DFT results

HSE03 predicts that Zr2N2S (P63/mmc) has a calculated smallest valence-to-conduction band gap at the same k-point of 2.414 eV.
GGA-PBE predicts that hexagonal Ti6GaBSb (P-6, hexagonal) (-0.5% uniaxial strain along [0001]) has a volume of 16.0 Å^3/atom.
vdW-DF-cx gives rock-salt lead(II) selenide (Fm-3m, cubic) a bulk elastic modulus of 54 GPa. As measured, it has a bulk modulus of 54.1 GPa (298 K).
LDA gives Ti2MoN3 (P-3m1) (at 3 GPa) an electronic DOS in a window of about ±0.2 eV centered on the Fermi energy of 0.502 states/eV per atom.
GGA-PBE gives a sheet of In4TeS3 (+2% biaxial strain in its plane) (remark: doubtful) an ionization potential (IP) of 5.60 eV.
GGA-PBEsol predicts that willemite-II trisilicon tetranitride (I-43d, cubic) (+2% biaxial strain in the (001) plane) has a calculated energy gap of 3.75 eV. In the lab, unstrained Si3N4 (amorphous) shows a band gap of 5.0 eV (stoichiometric).
AM05 predicts that orthorhombic CoNiSi2 (Pmm2, orthorhombic) has a total magnetic moment per atom of 0.07 μ_B/atom.
HSE06@PBE gives rhombohedral HfSiC2 (R3m, rhombohedral) (+2% biaxial strain in the (0001) plane) a calculated energy gap of 2.12 eV.